First-principles data

At the r²SCAN+rVV10 level, the reaction Ru(tmm)(CO)3 → RuC7H6O3(CH3)* (in which the surface's Si-C bond parts, with what it took from the surface in brackets; Ru(tmm)(CO)3 = tricarbonyl(trimethylenemethane)ruthenium) on amorphous SiO2 with Si-bound CH3 groups at an areal density of 4.1 nm⁻² (slab cell with a surface area of 1.45 nm²) (remark: may include the release of crowding strain; one patch of a glass that a learned potential made; the slab may have a lower form) shows an interatomic distance across the newly formed O–Si bond in the relaxed product of 1.66 Å and a length of the new C-C bond in the product of 1.49 Å.